DFT results

With r²SCAN, we obtain for LaRhSn [P-62m] a Tc assuming an effective Coulomb repulsion μ* of 0.10 of 8.6 K and a Tc assuming an effective Coulomb repulsion μ* of 0.16 of 5.8 K.